When the band of the scissor of CH2 bonded to Al and C (2 modes per cell) at the reacting site after the step O-H* + AlEt3 → O-AlEt2* + C2H6 on hydroxylated monoclinic HfO2(-111), with 2.3 terminal OH and 2.3 bridging OH per nm² (1.3 nm² cell) is calculated with rev-vdW-DF2 (remark: such values missed their lab check in r2SCAN+rVV10; the product may have lower forms), the harmonic vibrational frequency (intensity-weighted average) is 1393 cm-1.

When the band of the O-H stretch of hydrogen-bonded OH bonded to Si (the lower in wavenumber of 2 such; one mode per cell) at the reacting site before the step Ta-O-H* + HfCl4 → Ta-O-HfCl3* + HCl (earlier: TaCl5 binds at O-H and loses Cl as HCl, then H2O replaces the grafted group's Cl with OH, releasing HCl (four times)) on hydroxylated α-cristobalite SiO₂(101) (single silanols, 4.9 OH/nm²) (cell covering 1.6 square nanometres) is calculated with rev-vdW-DF2 (remark: such values missed their lab check in r2SCAN+rVV10), the harmonic normal-mode frequency is 2958 cm-1.